First-principles data

Formula & Theory & Result \\
\hline
Pm-3m BaMoO3(100) on F-43m SiC(110) & r2SCAN+rVV10 & minimum distance across the interface d$_{min}$ 1.70 angstrom; interface dipole -2.22 eV \\
film of Ni$_{3}$P (110) on KH (100) & r2SCAN+rVV10 & minimum distance across the interface d$_{min}$ 1.60 angstrom; interface dipole 4.00 eV \\
film of RuAl (100) on LaOS (201) & r2SCAN+rVV10 & minimum distance across the interface d$_{min}$ 2.06 angstrom; interface dipole 1.60 eV \\
film of TiSb$_{2}$ (101) on CoSb$_{3}$ (110) & r2SCAN+rVV10 & minimum distance across the interface d$_{min}$ 2.25 angstrom \\